| crystal | symmetry | case | theory | remark | result |
|---|---|---|---|---|---|
| orthorhombic Hf₃Co₂Ni₂Si₅ | Pmm2 | P = 8 GPa | DFT-PBEsol | - | DOS within ~0.4 eV of E_F 0.582 states/eV per atom |
| trigonal V₂Se₃ | P3̄1c | - | DFT-PBEsol | doubtful: it relaxed to a cell whose proportions differ from the given one's by over 8% | DOS within ~0.4 eV of E_F 0.795 states/eV per atom; spin polarization near E_F 11.58 %; maximum local spin moment 1.607 μ_B |
| Ni2Fe2Co2Pd | Pm | Pm order with 42% unlike pairs | DFT-r2SCAN | - | DOS within ~0.4 eV of E_F 0.904 states/eV per atom; spin polarization near E_F -70.90 %; maximum local spin moment 2.859 μ_B |
| Bi2SbS4 | Imma | -2% uniaxial strain along [100] | DFT-r2SCAN | - | DOS within ~0.4 eV of E_F 0.300 states/eV per atom |
| monoclinic ordered Ba₀.₂₅Sr₀.₇₅AuSi | C2/m | - | WC | - | DOS within ~0.4 eV of E_F 0.631 states/eV per atom |
| monoclinic ordered Ge₂.₅Si₂.₅C | Cm | - | MS-PBEl | - | DOS within ~0.4 eV of E_F 0.105 states/eV per atom |
| orthorhombic Ti₂ZrTaW₄Si₄ | Amm2 | lattice fixed to that of Hf₂ZrTaW₄Si₄ | r2SCAN+SOC | - | DOS within ~0.4 eV of E_F 0.664 states/eV per atom |
| rhombohedral Sr₃Cr₂O₈ | R3̄m | -0.75% uniaxial strain parallel to [0001] | DFT-r2SCAN | - | DOS within ~0.4 eV of E_F 0.381 states/eV per atom; spin polarization near E_F 100 %; maximum local spin moment 1.002 μ_B; strain energy 0.441 meV atom⁻¹; uniaxial tensile stress (negative in compression) -1.241 GPa |
| rhombohedral V₂Ta₃Nb₂C₇ | R3m | - | SG4 | - | DOS within ~0.4 eV of E_F 0.399 states/eV per atom |
| ZrP12 | Fm-3m | - | HISS | - | DOS within ~0.4 eV of E_F 0.588 states/eV per atom |
| LaFe3Ge2 | P63/mmc | no spin | vdW-DF2 | - | DOS within ~0.4 eV of E_F 1.644 states/eV per atom; total energy with respect to the ferromagnetically initialised solution 346.3 meV per Fe atom |
| C4N5S3 | P-1 | at 6 GPa | BEEF-vdW | - | DOS within ~0.4 eV of E_F 0.143 states/eV per atom |
| Rh4Au2Ni5 | P-1 | - | DFT-HSE06 | doubtful: the cell isn't fully relaxed | DOS within ~0.4 eV of E_F 0.381 states/eV per atom; spin polarization near E_F -36.84 %; maximum local spin moment 1.177 μ_B |
| tetragonal Ag₄IrNiAl₆ | P4mm | - | DFT (LDA) | - | DOS within ~0.4 eV of E_F 0.328 states/eV per atom |
| orthorhombic VTaS₄ | P2₁2₁2 | - | DFT-HSE06 | - | DOS within ~0.4 eV of E_F 0.443 states/eV per atom |
| TiSn2NbSe8 | P3m1 | - | optB88-vdW | - | DOS within ~0.4 eV of E_F 0.329 states/eV per atom |